When rhombohedral Fe3 S2 Sn2 in R-3m, rhombohedral is calculated with r2SCAN, the bandgap calculated with spin–orbit coupling (SOC) is 0.00 eV. When tetragonal Ge1 Sc1 Ti1 in I4/mmm, tetragonal is calculated with r2SCAN, the 450 nm reflectance is 47 %, the 550 nm reflectance is 49 %, the 633 nm reflectance is 48 % and the 650 nm reflectance is 49 %. When monoclinic Al1 Br1 Cl4 Pb1 in C2/m, monoclinic is calculated with r²SCAN+rVV10 shifted to the HSE06 gap, the refractive index along the b axis at 589 nm is 1.78, the n(589 nm) at 22° from the a axis is 1.83 and the refractive index at 44° from [001] at a wavelength of 589 nm is 1.87. We ran r²SCAN+rVV10 on cubic Cl6 Mg1 Rb2 Sn1 in Fm-3m, cubic and found that its band center ε_3p − E<sub>VBM</sub> of occupied Cl states is -2.64 eV. When tetragonal Cd1 Ge2 Sm2 in P4/mbm, tetragonal is calculated with r2SCAN, the g(E<sub>F</sub>) is 0.32 per eV per atom. When BaCu2Ga2Al in Cmcm is calculated with r2SCAN, the elastic stiffness C44 is 63.9 GPa, the elastic stiffness C55 is 49.5 GPa and the elastic stiffness C66 is 47.5 GPa. We ran r²SCAN+rVV10 on monoclinic Ag1 Cs1 S3 Te1 in P2<sub>1</sub>/c, monoclinic and found that its avg. Bader charge (Cs) is 0.82 e, its avg. Bader charge (Ag) is 0.37 e, its avg. Bader charge (Te) is 1.23 e and its avg. Bader charge (S) is -0.81 e. When trigonal Ca5 O15 Ta4 in P-3m1, trigonal is calculated with r2SCAN, the conduction-band density-of-states effective mass is 1.7 m0, the effective conduction band density of states (300 K) is 5.5e+19 cm^-3, the CB1–CB2 separation is 0.00 eV, the hole effective mass m<sub>h</sub>* is 2.3 m0, the valence band DOS mass is 2.0 m0 and the hole effective density of states (Nv) at 300 K is 7.2e+19 cm^-3. When monoclinic Ho1 Nb1 O4 in C2/c, monoclinic is calculated with r2SCAN (remark: 4f levels left out), the E_above_hull is 0.0 meV atom⁻¹ and the mass density is 7.35 g/cm^3. We ran r2SCAN on hexagonal C2 Ge1 Nb4 Sn1 in P-6m2, hexagonal and found that its Drude plasma frequency is 4.64 eV, its rms band velocity at the Fermi level is 4.99 ×10⁵ m/s, its resistivity–mean free path product (ρλ) is 13.4 ×10⁻¹⁶ Ω m², its ω<sub>p</sub>,min is 3.46 eV, its maximum Drude plasma frequency is 5.14 eV and its ρλ along the most favorable axis is 11.0 ×10⁻¹⁶ Ω m². When orthorhombic Ba1 Co1 F5 in P2<sub>1</sub>2<sub>1</sub>2<sub>1</sub>, orthorhombic is calculated with HSE06, the max abs(m) in Co atomic spheres is 3.15 μ_B and the max abs(m) in F atomic spheres is 0.15 μ_B. When C12H9ClN4OS in P-1 is calculated with r²SCAN+rVV10 shifted to the HSE06 gap, the direct absorption onset at α = 1 μm⁻¹ is 3.13 eV, the calculated absorption onset energy minus bandgap is 0.03 eV, the direct absorption onset at α = 10 μm⁻¹ is 3.70 eV, the α<sub>direct</sub> at λ = 589 nm is 0.00 per μm and the η<sub>max</sub> of an ideal 0.5 μm thick solar cell (direct transitions only) is 2.0 %.